| compound | space group | system | method | remark | result |
|---|---|---|---|---|---|
| CsYZnTe<sub>3</sub> | Cmcm | - | HSE06 hybrid DFT | - | calculated band-gap energy 2.19 eV |
| MoO | P4<sub>2</sub>/mmc | - | r2SCAN+U | - | formation energy per atom -1.36 eV/atom |
| CsBaAsSe<sub>4</sub> | Pnma | - | r2SCAN+rVV10 | - | incompressibility 17 GPa |
| K<sub>2</sub>MgSb | P4/nmm | wavelength: 555, thickness: 200 | PBEsol, from the optical spectrum | - | plasma frequency of the Drude term 2.21 eV |
| SrPd<sub>2</sub>Al<sub>2</sub>(101) surface | P4/nmm | - | r2SCAN meta-GGA | - | work function 2.88 eV |
| La<sub>12</sub>Cu<sub>6</sub>O<sub>25</sub> | C2 | - | Boltzmann equation in r2SCAN+U | - | wave-like tunneling fraction of the lattice thermal conductivity at 300 K from the Boltzmann transport equation with r2SCAN+U 52.94 %; mean phonon Γ/ω (r2SCAN+U, 300 K) 5.4 % |
| B2 PdIn(211) surface | - | - | r2SCAN meta-GGA | - | surface energy σ 0.99 J/m^2 |
| MgFe2PtO6 | R3 | - | r2SCAN+U | - | volume per atom 10.5 Å3/atom |
| BeSi<sub>3</sub>As<sub>2</sub> | I-4m2 | - | r2SCAN meta-GGA | - | crystal density 3.47 g/cc; decomposition energy (negative if stable) 15 meV/atom; cohesion energy 4.10 eV/atom |
| K<sub>2</sub>InGaSn<sub>4</sub>(111) surface | Cc | - | r2SCAN+rVV10 | may be polar | surface energy σ 0.60 J/m^2 |
| V<sub>2</sub>Os<sub>7</sub>C | P-3m1 | - | r2SCAN meta-GGA | - | crystal density 18.57 g/cc; decomposition energy (negative if stable) 22 meV/atom; cohesion energy 7.56 eV/atom; D(E<sub>F</sub>) 0.58 per eV per atom |
| VCoP | F-43m | - | r2SCAN meta-GGA | - | volume per atom 12.7 Å3/atom |